First-principles data

Crystal	Symmetry	Functional	Remark	DOS near EF (about ±0.4 eV) [states/eV per atom]	Electron spin polarization in an energy window around EF [%]	Maximum local spin moment [μB]
tetragonal URuGa₅	P4/mmm, #123	LDA	not the ground state	0.993	21.08	1.124